First-principles data

* Al + Hf system (two neutral atoms in free space), lowest electronic state found, relative to the separate atoms: scalar-relativistic PBE0 (remark: not checked against measurements; lacks spin-orbit coupling, which matters here) potential energy of interaction with the atoms 1.5 Å apart 14.08 eV, potential energy of interaction with the atoms 1.6 Å apart 9.309 eV, potential energy of interaction with the atoms 1.8 Å apart 3.754 eV, potential energy of interaction with the atoms 2 Å apart 1.075 eV, potential energy of interaction with the atoms 2.2 Å apart -0.668 eV, potential energy of interaction with the atoms 2.4 Å apart -1.550 eV
* the gas-phase reaction Hf(CH3O)3Cp + HOSiH2OSiH2OH → Hf(OSiH2OSiH2OH)(CH3O)3 + CpH, path: direct proton transfer from the second OH; second reactant: a molecular model of a pair of neighbouring silanols; surface modeled: silica: PW6B95-D3(BJ)//ωB97X-D3(BJ) (remark: not checked against measurements) enthalpy change at 298 K from the separated reactants to the singlet activated complex of step 2 of 2 -10.9 kJ/mol
* amorphous InGaZnO4, O atom (bonded to 3 In and 1 Ga; to 3 In without the defect; 2.74 Å from the defect) at interstitial H (charge -1; as H on metal; nearest metals Ga at 1.8 Å, In at 1.9 Å, Ga at 2.7 Å, Zn at 3.0 Å and In at 3.1 Å): DFT-r2SCAN (remark: not checked against measurements; a learned potential made the glass; usually not the lowest form at this charge; without the cell's charged background, about 0.2 eV higher per unit of positive charge; with the core hole its sign may differ) O 1s BE shift (initial state only) vs. mean O BE of the defect-free film -0.38 eV, O 1s binding energy shift in the initial-state approximation, relative to the same atom without the defect 0.14 eV
* Hf-O hydrolysis step in acidic wet etching of HfO₂ (modeled by the Hf(OH)₃-OHf(OH)₃ cluster) with aqueous H₃O⁺, 1 further explicit water, etchant at 1 mol/L, hydrolysis: ωB97M-V/SMD//B3LYP-D4 (remark: this method missed its lab check; includes the metal's uptake of water; the metal may hold too few waters; with so few waters the separated reactants lie too high, so the etchant seems too reactive; forms with a further bridge, which can be much lower, were left out) free energy of the pre-reaction complex with respect to the isolated reactants at 25 °C -88.2 kJ/mol, free energy change from the separate reactants to the Hf-O bond-breaking transition state at 25 °C -27.4 kJ/mol, relative free energy of the product complex (PC) at 25 °C, with the sum of the isolated reactants set to zero -29.8 kJ/mol
* β-Ga₂O₃, As atom occupying an O lattice site, on the O site with 3 Ga neighbours at a mean 1.87 Å, net spin 0 μB at charge +1 and 1 μB at charge 0, in a metastable form at charge 0: DFT-r2SCAN (remark: one charge is never the lowest (negative U)) configuration-coordinate difference ΔQ between the q = +1 and q = 0 equilibrium geometries 3.25 amu^½ Å, largest atomic displacement between the +1 and 0 charge states 0.47 Å
* gaseous CrCp2⁺, quartet, cation of: bis(cyclopentadienyl)chromium: ωB97X-D3(BJ) net atomic charge of chromium in the Hirshfeld scheme 0.55 e, Hirshfeld partial charge on each cyclopentadienyl group 0.23 e, Hirshfeld spin population on the Cr atom 2.93, Hirshfeld spin population on each cyclopentadienyl ligand 0.04
* aqueous Si(CH₂SiH₃)(OH)₂-CH₂SiH₃ + HF₂⁻ reaction (Si-C bond broken, SiC or SiCO cluster model), 3 further explicit waters, etchant at 1 mol/L, associative path: r2SCAN-D4/SMD//B3LYP-D4 (remark: this method missed its lab check; the change with temperature is unreliable) log10 of the reaction rate per bond in 1/s from the Eyring equation at 80 °C with 1 M etchant -8.8
* amorphous SiO₂ with 4.1×10¹⁴ OH/cm², (cyclopentadienyl)trimethoxohafnium adsorbed on a full inhibitor layer of bis(dimethylamino)dimethylsilane (bound by SiMe2(NMe2)2 + H* → SiC4H12N* + C2H7N; 2.1 per nm²), 1.45 nm² cell: transition-state theory on HSE06-D3(BJ)//r2SCAN+rVV10 (remark: not checked against measurements; one patch of a glass that a learned potential made; the slab has a lower form; with estimated vibrations) Arrhenius activation energy for molecular desorption (250 °C) 0.66 eV, decadic logarithm of the molecular desorption rate constant in s⁻¹ at 150 °C 10.5, decadic logarithm of the molecular desorption rate constant in s⁻¹ at 250 °C 12.0, decadic logarithm of the molecular desorption rate constant in s⁻¹ at 350 °C 13.0
* reactant complex of the gas-phase reaction MoH2Cp2 + SiH3NHSiH3 → MoH(N(SiH3)2)Cp2 + H2, singlet; second reactant: a molecular model of an imide bridge; surface modeled: silicon nitride: r2SCAN-D4//ωB97X-D3(BJ) (remark: not checked against measurements) H − H(separated reactants) at 298 K -29.0 kJ/mol
* cyclo[C(CH3)N(CH3)SiHN(CH3)] adsorbed on Ir(111): rev-vdW-DF2 (remark: this method missed its lab check) E_form using CH₄, NH₃, SiH₄ and H₂ gases as references 0.75 eV
* dissociation of adsorbed NH₃ into adsorbed NH₂ and H on Rh(111) with 1.3 preadsorbed Cp ligands per nm², 1.57 nm² cell: rev-vdW-DF2 (remark: not checked against measurements) reaction energy relative to isolated adsorbed species, without coadsorbate interactions 0.05 eV
* hydroxylated monoclinic ZrO2(001), with 7.5 bridging OH per nm², reaction O-HfCl3* + H2O → O-HfCl2(OH)* + HCl (co-reactant's ligand exchange; following O-H* + HfCl4 → O-HfCl3* + HCl; the grafted Hf is bonded to two O and one OH of the surface), 1.07 nm² cell: HSE06-D3(BJ)//r2SCAN+rVV10 (remark: not checked against measurements; other bonds change too) net reaction energy including product desorption, from separated reactants to separated products 0.07 eV, E_rxn with the gaseous product still adsorbed, relative to the separated reactants -0.53 eV, desorption energy E_des (gaseous product) 0.60 eV
* gas-phase abstraction reaction of H atoms with ScBr₃ to give ScBr₂ and HBr: transition-state theory with Eckart tunneling on PBE0-D3(BJ)//ωB97X-D3(BJ) (remark: not checked against measurements; in ωB97M-V at 300 °C it's limited by the products' separation, so only an upper bound; overstated, as the saddle lies below the reactants) log10(k∞/cm³ molecule⁻¹ s⁻¹) at 100 °C -17.3, log10(k∞/cm³ molecule⁻¹ s⁻¹) at 200 °C -15.2, log10(k∞/cm³ molecule⁻¹ s⁻¹) at 300 °C -13.9, log10(k∞/cm³ molecule⁻¹ s⁻¹) at 400 °C -12.9
* anatase TiO2 with 1 Sc for Ti and 1 interstitial H in 16 formula units, lowest arrangement found, stress-free, space group Pm, the ideal anatase cell's axes a ≤ b: PBEsol on r2SCAN+rVV10 geometries (remark: not checked against measurements) a-axis Born effective charge averaged over the Ti atoms 6.48 e, average Born effective charge of Ti along the b axis 6.30 e, mean Z*cc(Ti) 5.61 e, a-axis Born effective charge averaged over the Sc atoms 4.71 e, average Born effective charge of Sc along the b axis 4.07 e, mean Z*cc(Sc) 4.16 e
* K₄Au₇Ge₂ (R3̄m), r2SCAN structure: DFT-HSE06 ballistic conductance per unit area across the (0001) plane 0.217 ×10¹⁵ S/m², ballistic conductance per unit area across the (101̄0) plane 0.138 ×10¹⁵ S/m², ballistic conductance per unit area across the (112̄0) plane 0.137 ×10¹⁵ S/m², ballistic conductance per unit area across the (101̄1) plane 0.142 ×10¹⁵ S/m²
* zinc-blende SiGe, vacancy on the Si sublattice, an ordered alloy, charge -3, spin 1/2, about C2v symmetry, nucleus: Ge with 4 Si at 2.41 to 2.43 Å, 4.18 Å from the atom with the most spin, mean of 2 alike: PBEsol on HSE06 geometries net spin within the atom's Voronoi cell 0.023 electrons
* amorphous AlN, reaction Al-N + HBr → Al-Br + H-N of one molecule with one Al-N bond, at one 1.87 Å bond picked as typical, with the attacked Al bonded to 4 N, and the leaving N to 3 Al at angles of 110° and 114° to the bond: r2SCAN+rVV10 (remark: a learned potential made the glass; the molecule falls apart with no barrier; the attacked bond doesn't fully break) computed zone-centre energy gap of the cell at the product geometry 2.66 eV
* Re (P63/mmc), slip by 1/3[-12-10] on (10-11): LDA on r2SCAN geometries (remark: not checked against measurements) unstable SFE with out-of-plane relaxation only 1825 mJ/m²
* amorphous multicomponent oxide with In, Ga and Zn cations in a mole ratio of 4:2:3, In atom (bonded to 5 O and 1 H; to 6 O without the defect; 1.91 Å from the defect) at interstitial H (charge -1; as H on metal; nearest metals In at 1.9 Å, In at 1.9 Å, Zn at 3.5 Å, Zn at 3.5 Å and In at 3.6 Å): DFT-r2SCAN (remark: not checked against measurements; a learned potential made the glass; usually not the lowest form at this charge; includes a lasting rearrangement of the glass; without the cell's charged background, about 0.2 eV higher per unit of positive charge; with the core hole its sign may differ) In 1s BE shift (initial state only) vs. mean In BE of the defect-free film -0.06 eV, In 1s binding energy shift in the initial-state approximation, relative to the same atom without the defect 0.35 eV
* dissociative electron attachment to gas-phase P(O)H yielding O⁻ and PH: PBE0-D3(BJ)//ωB97X-D3(BJ) (remark: not checked against measurements) Eth (thermochemical, 0 K) 4.21 eV
* wurtzite InN (P6₃mc), Si atom occupying a N lattice site: r2SCAN with HSE06 band edges (remark: a further charge may be stable; this method missed its lab check) highest stable charge q 4 e, lowest stable defect charge state 3 e
* RP-structured Ca₂TiO₄, (001) film at 0% biaxial strain, space group Pbca, the ideal Ruddlesden-Popper cell's axes a ≤ b: r2SCAN+rVV10 (remark: this method missed its lab check; r2SCAN+rVV10 missed a lab check of how strain shifts anatase's soft mode) frequency of the a-polarised soft phonon 118 1/cm, frequency of the soft mode polarized along b 118 1/cm, soft-mode frequency ωs in the c direction 270 1/cm, a-axis soft-mode contribution normalized to the a-axis ionic dielectric constant 0.36, fraction of the b-axis ionic permittivity due to the soft mode 0.36, ratio of the soft-mode dielectric strength to the ionic permittivity along c 0.10
* near-interface N_O plus H in an a-HfO₂/a-In₃GaZn₂O₈ stack, 6.4 Å into the amorphous In3GaZn2O8 from interface 1: TASK (remark: one site in one model; one charge is only metastable; the glass itself may hold the carrier; the passivant doesn't stay bonded at the defect; the same calculation in HSE06 missed its lab check) +1/0 trap level above the valence band edge of amorphous In₃GaZn₂O₈ -0.12 eV
* one Al atom on free-standing monolayer 1T-ZrS2 with one S vacancy in the upper face, where it lands from above: r2SCAN+rVV10 Bader effective charge of Al, positive for electron loss 0.81 e, shortest aluminum–sulfur distance 2.37 Å, shortest aluminum–zirconium distance 3.04 Å
* gas-phase reaction Ge(OtBu)4 → Ge(OtBu)3 + OtBu: PBE0-D3(BJ) (remark: not checked against measurements) bond dissociation enthalpy (BDE) at 298 K 370.8 kJ/mol, ΔS(298 K, 1 bar) for the reaction 222 J/(mol K)
* gas-phase reaction AlMe2Cl + H2O → AlMeCl(OH) + CH4: CCSD(T)//PBE0-D3(BJ) (remark: not checked against measurements; the reactants first form a complex; the barrier from the reactants' complex may be much higher) ΔH^‡ at 298 K for one step, referenced to isolated reactants -8.9 kJ/mol
* Cu (Fm3̄m), free-standing 0.88 nm thick (110) film, 7 atomic layers: DFT-r2SCAN relaxed d_1,2 (top layer = 1) 1.141 Å, relaxed d_2,3 (top layer = 1) 1.309 Å, relaxed d_3,4 (top layer = 1) 1.257 Å
* single-atom Li on a suspended graphene sheet with a 4O-substituted divacancy rim: r2SCAN+rVV10 (remark: not checked against measurements; the atom falls into the opening, which then holds it; leaving the opening costs more) out-of-plane migration barrier through the layer from the landing site 0.00 eV
* MgO (Fm-3m), interstitial Ag: r2SCAN with HSE06 band edges (remark: a lower state may be missing; less sure for a partly filled d or f shell; the host's gap may be too narrow) (+/0) level relative to the valence band maximum 5.65 eV, (+/0) level's depth below the conduction band minimum 0.89 eV, (0/−) level relative to the valence band maximum 6.30 eV, (0/−) level's depth below the conduction band minimum 0.24 eV
* gaseous WOBr2: ωB97M(2)//PBE0-D3(BJ) (remark: a ground state's spin is unsure) energy of the broken-symmetry singlet relative to the triplet 8.5 kJ/mol
* reaction Ru(CH3C(CH2)C(CH2)CH2)* → Ru* + CH3C(CH2)C(CH2)CH2* on Ru/Si-terminated CsCl-type RuSi(110): r2SCAN+rVV10//rev-vdW-DF2 (remark: this method puts whole depositions too far uphill) reaction energy relative to isolated adsorbed species, without coadsorbate interactions 1.26 eV
* TaN(100) (cubic, clean, distorted), surface Ta atom (bonded to H and 5 N, and to Si of the adsorbate; 0.4 Å below the adsorbate-free surface's top heavy atom) beside reacted SiH3(NiPr2) (split into C6H16NSi (on N and Ta) and H (on Ta)), coverage 0.65 per nm²: RPBE ΔSCF on r2SCAN+rVV10 geometries (remark: its lab check passed, but had no case like this; the thin slab distorts; the surface is metastable, as it has a lower form; the slab is probably too thin, so it may be 0.4 eV off; other products may be lower) Ta 4f7/2 BE shift from the substrate signal -0.38 eV